{"formula": "otherwise clean Ge (001)-2×1 surface with −1.5% in-plane lattice strain", "case": "reaction SiH3* → SiH2* + H* (decomposition of an adsorbed fragment; the group's H moves to a surface Ge atom that is two bonds from its site, and its Si atom bonds to a surface Ge atom that is two bonds from its site) at the two atoms of one dimer (Ge-SiH3 and Ge-H), slab model with a 2.48 nm² lateral cell", "xc": "HSE06-D3(BJ)//r2SCAN+rVV10", "remark": "not checked against measurements; a state with two lone dangling bonds may have a lower, spin-polarized form", "reaction energy [eV]": 0.19}
{"formula": "reaction AlCpCl* → Al(Cp)* + Cl* on Al/Ru-terminated RuAl(110)", "xc": "r2SCAN+rVV10//rev-vdW-DF2", "remark": "this method puts whole depositions too far uphill; an adsorbate's ring lies on the surface, and has nearly left its metal; the slab's lower magnetic state isn't used", "reaction energy (each species adsorbed separately) [eV]": 0.45}
{"formula": "AlH(CH₃)₂* dissociation to Al(CH₃)₂* + H* on the (110) face of Al-terminated Al₃Ti carrying 3.6 N(CH₃)₂ per nm²", "case": "slab area 1.4 × 10⁻¹⁴ cm² per cell", "xc": "optB88-vdW//rev-vdW-DF2", "remark": "this method puts whole depositions too far uphill; the layer rearranges into a higher form than its reference, and a lower one may exist; an adsorbed state may be short-lived; it may split as it lands", "reaction energy (each species adsorbed separately) [eV]": -0.04}
{"formula": "the reaction Hf(cyclo[CCHCHCHCH])CpCl2* → HfCpCl2* + cyclo[CCHCHCHCH]* on Si-terminated HfSi(210) (axes b < c < a)", "xc": "optB88-vdW//rev-vdW-DF2", "remark": "this method puts whole depositions too far uphill; an adsorbate's ring lies on the surface, and has nearly left its metal", "reaction energy (each species adsorbed separately) [eV]": -0.76}